Relaxed structures from a DFT study of interstitial H near the interface of SiO2 on Si(001) (model 2)

They can include metastable forms and reference structures, such as a clean host or a free molecule. Learned potentials proposed many of the starting structures, and made any amorphous part.

A periodic cell (H7O84Si167, net moment 1 μB), relaxed in HSE06:
258
Lattice="12.1738 0 0 0 12.1738 0 0.0833 -0.0539 29.9199" pbc="T T T"
H 12.117 8.166 0.073
Si 9.06 6.944 0.225
Si 7.027 10.745 0.551
Si 4.12 5.262 0.692
O 7.851 7.926 0.695
Si 0.949 0.398 0.822
O 8.615 5.571 0.951
Si 10.06 3.007 1.103
O 3.918 6.812 1.096
Si 11.159 7.75 1.11
H 3.537 1.232 1.185
Si 0.02 4.098 1.239
O 2.061 11.429 1.175
Si 4.926 1.76 1.253
Si 10.923 11.636 1.273
O 3.007 9.108 1.914
Si 7.325 8.849 1.962
Si 6.166 0.052 2.231
Si 1.144 2.336 2.297
Si 8.749 4.592 2.255
Si 4.755 3.765 2.387
Si 3.564 7.662 2.441
Si 9.941 1.147 2.493
Si 12.06 6.071 2.483
Si 11.008 9.652 2.484
Si 2.531 10.569 2.48
Si 5.607 8.018 3.534
Si 7.95 0.664 3.647
Si 6.754 4.28 3.553
Si 9.046 9.197 3.636
Si 4.372 11.505 3.633
Si 2.968 3.011 3.684
Si 1.809 6.686 3.715
Si 10.286 5.463 3.841
Si 0.65 10.225 3.845
Si 11.666 1.816 3.88
Si 6.153 6.138 4.909
Si 3.695 1.175 4.984
Si 7.329 2.483 4.997
Si 4.961 9.73 5.038
Si 8.511 11.003 5.033
Si 2.411 4.847 5.054
Si 9.656 7.359 5.057
Si 0.066 12.113 5.14
Si 10.993 3.658 5.167
Si 1.242 8.437 5.185
Si 4.312 5.49 6.309
Si 1.913 0.576 6.426
Si 5.509 1.838 6.354
Si 9.131 3.039 6.432
Si 7.877 6.715 6.418
Si 11.519 7.896 6.444
Si 3.125 9.108 6.417
Si 6.726 10.376 6.423
Si 10.354 11.549 6.416
Si 0.638 4.284 6.488
Si 4.914 3.672 7.711
Si 3.707 7.282 7.749
Si 6.117 0.03 7.752
Si 9.755 1.203 7.772
Si 1.273 2.418 7.772
Si 8.527 4.882 7.768
Si 12.167 6.098 7.824
Si 7.302 8.544 7.778
Si 10.958 9.737 7.79
Si 2.51 10.938 7.786
Si 7.939 0.599 9.129
Si 11.601 1.808 9.114
Si 3.104 3.05 9.102
Si 6.715 4.26 9.126
Si 1.863 6.724 9.12
Si 5.489 7.928 9.138
Si 9.127 9.136 9.135
Si 0.646 10.346 9.114
Si 4.319 11.592 9.138
Si 10.342 5.475 9.159
Si 2.491 4.88 10.442
Si 0.048 -0.009 10.485
Si 3.703 1.238 10.501
Si 7.315 2.411 10.48
Si 10.96 3.621 10.476
Si 6.132 6.109 10.475
Si 9.745 7.33 10.491
Si 1.255 8.546 10.5
Si 4.899 9.767 10.496
Si 8.546 10.96 10.506
Si 9.128 3.002 11.841
Si 0.652 4.257 11.757
Si 4.316 5.487 11.816
Si 11.567 7.96 11.835
Si 10.398 11.557 11.847
Si 1.88 0.591 11.851
Si 5.517 1.828 11.892
Si 7.935 6.738 11.86
Si 3.073 9.191 11.863
Si 6.718 10.366 11.865
Si 1.271 2.455 13.127
Si 8.501 4.859 13.144
Si 12.167 6.076 13.075
Si 3.735 7.337 13.132
Si 9.742 1.173 13.214
Si 4.96 3.7 13.221
Si 7.377 8.585 13.241
Si 11.025 9.776 13.271
Si 2.456 10.973 13.309
Si 6.054 12.142 13.263
Si 1.827 6.758 14.334
Si 10.346 5.413 14.423
Si 11.623 1.841 14.466
Si 3.107 3.037 14.48
Si 5.544 7.943 14.543
Si 7.896 0.538 14.582
Si 6.77 4.33 14.646
Si 9.196 9.218 14.642
Si 0.636 10.396 14.726
Si 4.27 11.517 14.729
Si 2.431 4.947 15.631
Si 9.882 7.261 15.708
Si 10.955 3.62 15.825
Si 7.393 2.426 15.882
Si 1.329 8.436 15.904
Si 12.171 0.169 16.004
Si 3.663 1.284 15.952
Si 6.099 6.186 16
Si 4.893 9.601 16.084
Si 8.52 10.994 16.113
Si 0.584 4.525 16.983
Si 3.996 5.98 17.01
Si 11.75 7.418 17.052
Si 10.125 0.244 17.232
Si 5.553 1.933 17.213
Si 9.341 2.568 17.202
O 7.175 6.684 17.183
Si 1.79 0.96 17.341
Si 3.266 8.264 17.271
Si 6.789 9.945 17.468
O 0.07 5.962 17.618
O 5.263 3.281 18.078
O 5.998 0.761 18.245
H 2.157 12.016 18.244
Si 7.318 7.774 18.404
O 11.377 8.29 18.359
Si 1.45 3.044 18.538
O 9.113 3.303 18.673
Si 4.248 4.386 18.688
O 2.989 8.553 18.867
O 8.83 7.724 19.044
Si 6.038 11.522 19.027
O 2.879 3.614 19.107
O 9.781 10.122 19.231
Si 10.174 8.577 19.382
Si 10.457 11.584 19.388
O 6.264 7.333 19.571
O 4.55 11.271 19.625
O 0.441 2.962 19.802
O 12.031 11.584 19.829
O 4.97 4.997 19.993
Si 8.878 3.161 20.272
O 7.079 11.618 20.267
Si 2.9 8.305 20.467
O 9.649 0.072 20.626
O 7.866 1.935 20.55
Si 5.402 6.425 20.614
O 10.835 8.396 20.835
O 2.312 12.127 20.752
O 4.027 7.23 20.945
O 1.382 7.896 20.859
Si 8.118 0.414 21.033
O 10.293 2.864 20.987
O 8.214 4.463 20.976
Si 3.643 11.212 20.959
Si 0.735 12.037 21.126
Si 11.878 2.716 21.209
O 3.215 9.686 21.228
Si 12.124 7.811 21.619
O 0.162 1.252 21.703
O 11.767 6.249 21.762
H 7.485 9.328 21.784
O 6.31 6.014 21.902
O 4.527 11.7 22.21
Si 7.31 4.788 22.295
H 7.548 8.773 22.276
O 0.62 10.934 22.269
O 0.114 3.756 22.359
H 7.951 0.26 22.478
O 6.53 3.434 22.75
Si 12.01 5.218 22.962
O 12.168 8.581 23.055
Si 12.183 10.138 23.511
O 8.225 5.209 23.571
O 4.954 1.545 23.743
O 1.134 5.738 23.744
Si 4.58 -0.02 23.753
O 10.695 10.715 23.794
O 10.789 5.287 24.001
Si 6.08 2.635 24.087
O 3.126 11.87 24.403
Si 9.401 4.787 24.609
O 5.699 11.368 24.598
O 9.528 3.176 24.745
O 7.313 1.865 24.819
O 0.971 10.371 24.801
O 8.193 10.62 24.792
O 5.596 6.336 24.974
O 6.311 8.86 24.975
Si 9.713 11.084 25.024
O 5.438 3.719 25.084
O 3.215 5.222 25.057
O 9.639 0.529 25.203
Si 1.63 5.392 25.223
Si 8.814 1.907 25.438
Si 6.708 10.378 25.352
Si 4.726 5.084 25.515
Si 2.354 10.922 25.452
O 0.962 3.973 25.665
Si 6.029 7.584 25.903
O 3.299 9.685 25.887
O 9.176 5.468 26.066
O 1.245 6.623 26.204
O 10.302 10.19 26.233
O 2.892 2.403 26.577
Si 1.373 2.895 26.808
O 7.355 7.233 26.752
O 2.074 11.718 26.824
O 0.427 1.557 26.864
O 4.833 7.891 26.944
O 8.758 2.196 27.024
O 6.637 10.549 26.979
O 4.733 5.141 27.13
H 3.618 2.628 27.164
Si 8.265 6.015 27.287
Si 3.712 8.985 27.293
O 11.998 8.502 27.512
Si 1.069 7.429 27.597
Si 11.107 9.872 27.585
Si 0.884 0.21 27.676
O 7.302 4.796 27.771
O 2.405 8.29 27.934
O 11.979 11.204 27.882
O 5.42 2.905 28.105
O 1.188 3.678 28.191
Si 5.769 4.494 28.167
O 5.472 0.282 28.299
O 4.403 10.039 28.324
Si 5.812 10.86 28.366
O 9.29 0.153 28.528
Si 8.866 1.713 28.546
O 9.135 6.579 28.538
O 0.903 6.272 28.736
O 9.984 9.783 28.772
Si 5.849 1.661 29.063
O 1.3 0.696 29.167
O 7.443 1.797 29.298
Si 1.311 4.797 29.326
O 9.851 2.653 29.416
O 5.487 5.118 29.62
Si 9.391 11.09 29.605
O 2.869 4.766 29.81

A periodic cell (H7O84Si167, charge -1), relaxed in HSE06:
258
Lattice="12.1738 0 0 0 12.1738 0 0.0833 -0.0539 29.9199" pbc="T T T"
H 12.12 8.165 0.068
Si 9.066 6.941 0.222
Si 7.032 10.742 0.551
Si 4.125 5.261 0.692
O 7.857 7.922 0.692
Si 0.955 0.397 0.821
O 8.624 5.566 0.945
Si 10.066 3.005 1.106
O 3.926 6.813 1.091
Si 11.165 7.748 1.108
H 3.543 1.232 1.184
Si 0.025 4.096 1.241
O 2.068 11.428 1.171
Si 4.931 1.759 1.256
Si 10.929 11.633 1.272
O 3.017 9.109 1.906
Si 7.333 8.845 1.962
Si 6.173 0.051 2.232
Si 1.152 2.334 2.297
Si 8.757 4.592 2.256
Si 4.763 3.766 2.386
Si 3.573 7.664 2.439
Si 9.949 1.145 2.494
Si 12.069 6.071 2.482
Si 11.016 9.65 2.483
Si 2.539 10.569 2.478
Si 5.615 8.017 3.533
Si 7.959 0.662 3.648
Si 6.763 4.28 3.552
Si 9.054 9.196 3.636
Si 4.379 11.504 3.633
Si 2.977 3.011 3.684
Si 1.819 6.688 3.713
Si 10.294 5.463 3.84
Si 0.66 10.225 3.844
Si 11.675 1.815 3.882
Si 6.163 6.139 4.91
Si 3.706 1.177 4.984
Si 7.34 2.483 4.997
Si 4.971 9.731 5.038
Si 8.522 11.002 5.035
Si 2.421 4.85 5.053
Si 9.666 7.359 5.059
Si 0.077 12.113 5.141
Si 11.003 3.659 5.167
Si 1.253 8.438 5.185
Si 4.324 5.492 6.31
Si 1.925 0.578 6.426
Si 5.521 1.839 6.353
Si 9.141 3.041 6.433
Si 7.887 6.715 6.419
Si 11.53 7.896 6.445
Si 3.136 9.11 6.418
Si 6.736 10.376 6.424
Si 10.365 11.549 6.418
Si 0.649 4.288 6.487
Si 4.929 3.673 7.71
Si 3.719 7.284 7.75
Si 6.13 0.031 7.754
Si 9.766 1.205 7.773
Si 1.287 2.422 7.77
Si 8.538 4.884 7.771
Si 12.178 6.1 7.828
Si 7.313 8.546 7.779
Si 10.97 9.737 7.793
Si 2.524 10.941 7.787
Si 7.95 0.602 9.132
Si 11.615 1.814 9.11
Si 3.12 3.052 9.1
Si 6.726 4.264 9.13
Si 1.877 6.726 9.122
Si 5.502 7.928 9.141
Si 9.137 9.137 9.137
Si 0.661 10.347 9.114
Si 4.334 11.593 9.143
Si 10.352 5.48 9.162
Si 2.509 4.88 10.442
Si 0.057 -0.005 10.478
Si 3.718 1.242 10.503
Si 7.329 2.416 10.483
Si 10.973 3.623 10.475
Si 6.147 6.113 10.483
Si 9.754 7.333 10.497
Si 1.271 8.547 10.502
Si 4.916 9.768 10.502
Si 8.557 10.962 10.507
Si 1.89 0.59 11.846
Si 9.139 3.014 11.845
Si 0.666 4.265 11.75
Si 4.329 5.493 11.822
Si 11.582 7.967 11.833
Si 10.412 11.558 11.842
Si 5.53 1.834 11.897
Si 7.946 6.741 11.873
Si 3.092 9.187 11.87
Si 6.736 10.358 11.873
Si 1.279 2.456 13.114
Si 12.171 6.077 13.065
Si 9.751 1.176 13.204
Si 4.986 3.712 13.23
Si 8.545 4.872 13.16
Si 3.759 7.34 13.153
Si 7.422 8.595 13.262
Si 11.027 9.783 13.269
Si 2.466 10.973 13.308
Si 6.068 12.142 13.261
Si 1.824 6.774 14.324
Si 10.361 5.506 14.447
Si 11.628 1.853 14.456
Si 3.115 3.042 14.464
Si 7.912 0.53 14.582
Si 5.584 7.943 14.557
Si 6.801 4.35 14.657
Si 9.27 9.133 14.67
Si 0.645 10.39 14.717
Si 4.281 11.515 14.725
Si 2.393 4.94 15.604
Si 10.933 3.641 15.786
Si 3.665 1.289 15.938
Si 7.395 2.425 15.875
Si 9.599 7.149 15.87
Si 1.262 8.419 15.918
Si 12.176 0.173 15.984
Si 6.09 6.18 16.031
Si 4.883 9.591 16.084
Si 8.543 10.957 16.081
Si 0.548 4.534 16.96
Si 3.956 5.972 16.962
Si 11.607 7.392 16.983
Si 10.125 0.24 17.206
Si 5.549 1.942 17.205
Si 9.346 2.572 17.183
Si 1.786 0.982 17.323
Si 3.227 8.252 17.251
O 6.965 6.606 17.381
Si 6.792 9.936 17.454
O 12.206 5.969 17.578
O 5.252 3.285 18.075
O 5.987 0.769 18.241
H 2.154 12.048 18.238
O 11.321 8.257 18.338
Si 1.445 3.072 18.516
Si 7.263 7.783 18.471
O 9.118 3.296 18.665
Si 4.24 4.411 18.656
O 2.997 8.524 18.865
Si 6.04 11.52 19.004
O 2.871 3.642 19.1
O 8.77 7.734 19.125
O 9.77 10.124 19.221
Si 10.141 8.57 19.371
Si 10.456 11.58 19.361
O 4.552 11.268 19.615
O 6.23 7.455 19.705
O 0.439 2.975 19.789
O 12.028 11.572 19.823
O 4.977 5.043 19.948
Si 8.875 3.165 20.258
O 7.074 11.623 20.254
Si 2.883 8.295 20.461
O 9.652 0.083 20.599
O 7.864 1.939 20.55
Si 5.37 6.447 20.642
O 2.31 12.126 20.747
O 1.358 7.91 20.848
O 10.818 8.41 20.828
Si 3.64 11.205 20.941
Si 8.122 0.412 21.011
O 10.288 2.882 20.988
O 8.2 4.463 20.969
O 3.971 7.205 20.993
Si 0.731 12.04 21.112
Si 11.876 2.725 21.189
O 3.205 9.683 21.215
Si 12.103 7.822 21.603
O 0.159 1.26 21.684
O 11.751 6.258 21.762
H 7.554 9.282 21.79
O 6.265 5.982 21.927
O 4.519 11.689 22.203
O 0.116 3.76 22.348
Si 7.294 4.776 22.287
H 7.92 8.921 22.327
O 0.618 10.953 22.274
H 7.964 0.251 22.458
O 6.536 3.41 22.751
Si 12.002 5.219 22.95
O 12.156 8.588 23.046
Si 12.18 10.142 23.502
O 8.213 5.199 23.566
Si 4.574 -0.031 23.742
O 4.948 1.533 23.744
O 1.123 5.738 23.743
O 10.692 10.719 23.795
O 10.782 5.277 23.995
Si 6.076 2.622 24.085
O 3.123 11.861 24.401
Si 9.391 4.782 24.598
O 5.693 11.358 24.592
O 9.517 3.171 24.744
O 7.302 1.855 24.834
O 0.965 10.364 24.8
O 8.19 10.615 24.794
O 5.593 6.33 24.977
O 6.308 8.855 24.976
Si 9.709 11.082 25.024
O 5.429 3.712 25.076
O 3.209 5.221 25.053
O 9.633 0.526 25.211
Si 1.624 5.391 25.217
Si 6.703 10.373 25.349
Si 8.807 1.904 25.441
Si 2.349 10.915 25.446
Si 4.721 5.078 25.509
O 0.961 3.971 25.666
Si 6.026 7.579 25.903
O 3.295 9.679 25.886
O 9.17 5.465 26.057
O 1.244 6.621 26.203
O 10.298 10.186 26.233
O 2.892 2.399 26.575
Si 1.375 2.893 26.807
O 7.352 7.23 26.754
O 2.072 11.713 26.819
O 0.429 1.556 26.864
O 4.831 7.887 26.945
O 8.761 2.197 27.028
O 6.634 10.546 26.976
O 4.728 5.13 27.125
H 3.62 2.626 27.16
Si 8.265 6.011 27.282
Si 3.711 8.982 27.292
O 11.998 8.5 27.51
Si 1.068 7.426 27.596
Si 11.106 9.87 27.582
Si 0.886 0.207 27.673
O 7.299 4.792 27.765
O 2.403 8.287 27.935
O 11.978 11.202 27.877
O 5.421 2.9 28.104
O 1.194 3.675 28.192
Si 5.767 4.489 28.162
O 5.474 0.279 28.3
O 4.402 10.037 28.322
Si 5.814 10.856 28.367
O 9.293 0.152 28.529
Si 8.87 1.712 28.548
O 9.136 6.574 28.533
O 0.902 6.268 28.733
O 9.985 9.781 28.771
Si 5.851 1.658 29.065
O 1.304 0.691 29.163
O 7.446 1.795 29.298
Si 1.313 4.794 29.327
O 9.854 2.653 29.417
O 5.488 5.116 29.613
Si 9.395 11.089 29.607
O 2.873 4.768 29.808

A periodic cell (H6O84Si167), relaxed in r2SCAN:
257
Lattice="12.1738 0 0 0 12.1738 0 0.0833 -0.0539 29.9199" pbc="T T T"
H 12.151 8.185 0.064
Si 9.091 6.952 0.213
Si 7.033 10.747 0.548
Si 4.127 5.262 0.688
O 7.878 7.935 0.677
Si 0.955 0.406 0.816
O 8.633 5.575 0.931
Si 10.077 3.011 1.106
O 3.903 6.818 1.072
Si 11.189 7.761 1.097
H 3.544 1.241 1.152
Si 4.93 1.769 1.243
Si 0.039 4.101 1.234
O 2.07 11.43 1.155
Si 10.928 11.644 1.265
O 3.018 9.118 1.897
Si 7.34 8.849 1.952
Si 6.17 0.061 2.226
Si 8.758 4.601 2.245
Si 1.157 2.339 2.3
Si 4.76 3.773 2.386
Si 3.571 7.668 2.428
Si 9.948 1.153 2.494
Si 12.081 6.078 2.472
Si 11.022 9.661 2.476
Si 2.54 10.579 2.47
Si 6.763 4.291 3.546
Si 5.616 8.019 3.522
Si 7.956 0.672 3.646
Si 9.058 9.204 3.632
Si 4.377 11.514 3.632
Si 2.977 3.02 3.69
Si 1.823 6.696 3.712
Si 10.298 5.474 3.831
Si 0.662 10.238 3.841
Si 11.675 1.823 3.885
Si 6.162 6.147 4.909
Si 3.705 1.185 4.99
Si 7.338 2.494 4.996
Si 4.971 9.736 5.032
Si 8.523 11.01 5.033
Si 2.422 4.861 5.057
Si 9.67 7.368 5.056
Si 0.078 12.123 5.146
Si 11.002 3.671 5.166
Si 1.255 8.45 5.182
Si 4.323 5.504 6.315
Si 1.924 0.589 6.435
Si 5.519 1.852 6.359
Si 9.139 3.055 6.434
Si 7.888 6.728 6.418
Si 11.533 7.911 6.445
Si 3.137 9.119 6.419
Si 6.734 10.386 6.423
Si 10.365 11.561 6.423
Si 0.647 4.301 6.49
Si 4.924 3.687 7.718
Si 6.129 0.042 7.759
Si 9.764 1.22 7.778
Si 1.283 2.437 7.777
Si 8.537 4.899 7.774
Si 12.179 6.116 7.83
Si 3.718 7.296 7.757
Si 7.313 8.557 7.783
Si 10.972 9.749 7.799
Si 2.524 10.949 7.792
Si 7.948 0.618 9.14
Si 11.61 1.833 9.119
Si 3.112 3.072 9.111
Si 6.724 4.282 9.136
Si 1.875 6.739 9.132
Si 5.501 7.942 9.148
Si 9.137 9.15 9.144
Si 0.662 10.359 9.125
Si 4.331 11.604 9.15
Si 10.351 5.5 9.165
Si 0.054 0.012 10.485
Si 3.71 1.256 10.506
Si 7.329 2.436 10.492
Si 10.974 3.65 10.483
Si 2.499 4.898 10.462
Si 6.144 6.128 10.494
Si 9.754 7.349 10.508
Si 1.271 8.559 10.518
Si 4.913 9.78 10.514
Si 8.556 10.976 10.516
Si 0.655 4.291 11.781
Si 4.325 5.508 11.838
Si 11.581 7.981 11.85
Si 1.881 0.617 11.856
Si 5.523 1.851 11.895
Si 9.139 3.051 11.852
Si 7.944 6.755 11.885
Si 3.094 9.198 11.891
Si 6.736 10.369 11.884
Si 10.41 11.577 11.852
Si 1.272 2.478 13.14
Si 12.157 6.101 13.108
Si 9.765 1.214 13.197
Si 4.971 3.716 13.238
Si 8.538 4.897 13.19
Si 3.757 7.347 13.182
Si 6.067 -0.013 13.258
Si 7.418 8.607 13.28
Si 11.026 9.802 13.282
Si 2.447 10.995 13.312
Si 1.823 6.788 14.363
Si 11.621 1.875 14.485
Si 3.109 3.064 14.493
Si 10.341 5.536 14.5
Si 7.911 0.595 14.554
Si 5.599 7.932 14.594
Si 6.782 4.344 14.667
Si 9.271 9.144 14.685
Si 0.636 10.411 14.74
Si 4.265 11.56 14.712
Si 2.394 4.956 15.651
Si 10.927 3.663 15.821
Si 7.396 2.441 15.909
Si 9.627 7.202 15.94
Si 1.271 8.451 15.949
Si 12.168 0.187 16.014
Si 3.658 1.308 15.966
Si 8.607 11.046 16.03
Si 6.062 6.139 16.065
Si 4.816 9.608 16.053
Si 0.549 4.533 17.001
Si 3.934 6.009 17.035
Si 11.647 7.413 17.04
Si 5.529 1.999 17.228
Si 9.345 2.602 17.227
Si 10.133 0.269 17.269
Si 3.212 8.285 17.312
Si 6.696 10.306 17.261
Si 1.785 0.966 17.352
O 7.009 6.458 17.44
O 0.05 5.977 17.626
O 5.238 3.375 18.047
H 7.162 8.912 18.053
H 2.15 12.016 18.252
O 5.927 0.897 18.368
O 11.385 8.261 18.418
Si 1.422 3.041 18.547
Si 7.398 7.43 18.642
O 9.1 3.344 18.7
Si 4.196 4.426 18.71
O 3.007 8.565 18.927
O 2.85 3.612 19.139
Si 5.983 11.621 19.063
O 8.88 7.582 19.247
O 9.702 10.062 19.237
Si 10.201 8.548 19.448
Si 10.409 11.525 19.404
O 4.509 11.265 19.626
O 0.4 2.912 19.804
O 6.306 7.31 19.811
O 11.981 11.486 19.865
O 4.93 4.988 20.039
Si 8.85 3.165 20.291
O 7.042 11.608 20.285
O 7.849 1.919 20.54
Si 2.892 8.312 20.524
O 9.615 0.022 20.652
Si 5.342 6.371 20.754
O 2.264 12.11 20.751
O 1.376 7.903 20.909
O 10.857 8.459 20.912
O 10.254 2.862 21.03
O 8.159 4.46 20.997
O 3.99 7.217 21.036
Si 3.61 11.222 20.975
Si 8.092 0.405 21.052
Si 0.69 11.987 21.145
Si 11.845 2.681 21.218
O 3.223 9.692 21.287
O 0.094 1.203 21.709
Si 12.126 7.807 21.679
O 11.745 6.242 21.772
O 6.217 5.917 22.042
O 4.507 11.761 22.198
O 0.636 10.893 22.307
O 0.123 3.729 22.351
Si 7.29 4.731 22.358
H 7.912 0.272 22.498
O 6.574 3.34 22.798
Si 12.016 5.192 22.958
O 12.181 8.544 23.133
O 8.226 5.186 23.604
Si 12.184 10.113 23.556
O 1.149 5.722 23.724
Si 4.554 -0.023 23.764
O 4.919 1.542 23.818
O 10.691 10.699 23.8
O 10.803 5.246 24.008
Si 6.089 2.588 24.152
O 3.097 11.838 24.393
Si 9.415 4.748 24.623
O 5.678 11.343 24.58
O 9.517 3.132 24.726
O 8.184 10.622 24.767
O 7.305 1.789 24.882
O 0.95 10.357 24.861
O 3.236 5.193 25.037
O 5.609 6.326 24.989
O 6.313 8.849 24.962
Si 9.707 11.059 25.035
O 5.487 3.715 25.128
O 9.658 0.501 25.246
Si 1.651 5.377 25.206
Si 6.702 10.369 25.34
Si 8.822 1.875 25.463
Si 4.741 5.074 25.533
Si 2.357 10.898 25.475
O 0.973 3.959 25.646
Si 6.053 7.578 25.907
O 3.317 9.66 25.883
O 9.21 5.427 26.082
O 1.277 6.615 26.188
O 10.278 10.141 26.236
O 2.922 2.412 26.556
O 7.399 7.233 26.731
O 0.453 1.537 26.829
Si 1.393 2.882 26.79
O 2.112 11.699 26.853
O 8.784 2.217 27.039
O 4.873 7.89 26.967
O 6.643 10.543 26.968
O 4.723 5.146 27.148
H 3.638 2.615 27.168
Si 8.293 6.008 27.285
Si 3.733 8.974 27.301
O 12.013 8.485 27.501
Si 1.088 7.414 27.589
Si 11.113 9.851 27.58
Si 0.895 0.2 27.667
O 7.311 4.803 27.77
O 11.98 11.195 27.849
O 2.424 8.275 27.939
O 5.442 2.909 28.098
O 1.193 3.655 28.179
Si 5.779 4.501 28.174
O 5.497 0.29 28.284
O 4.406 10.05 28.323
Si 5.823 10.862 28.362
O 9.296 0.142 28.509
O 9.17 6.582 28.525
Si 8.887 1.71 28.554
O 0.913 6.252 28.721
O 9.999 9.768 28.779
Si 5.87 1.667 29.062
O 1.294 0.705 29.157
O 7.465 1.804 29.311
Si 1.328 4.777 29.313
O 9.885 2.643 29.416
O 5.511 5.125 29.631
Si 9.399 11.085 29.6
O 2.896 4.747 29.776
